Task: estimate the DFT-PBEsol result for Sn on Zn's site in ZnTe (space group F-43m) (neutral, Sn relaxed off the site, like an interstitial beside a vacancy).
Answer: Sn self-force constant along the softest principal axis 3.2 eV/Å², on-site force constant of Sn along the intermediate principal axis 6.8 eV/Å² and on-site spring constant k_max of tin in the direction of greatest stiffness 6.8 eV/Å²